## lone Mo atom adsorbed on W(110) with both in-plane lattice constants expanded by 3%
RPBE results
remark: not checked against measurements
surface migration energy by the hopping mechanism, easiest direction: 0.816 eV

## lone ruthenium adatom on a pseudomorphic W monolayer film on Mo(110)
PBEsol results
remark: not checked against measurements; the added element's arrangement is assumed
surface migration energy by the hopping mechanism, easiest direction: 0.867 eV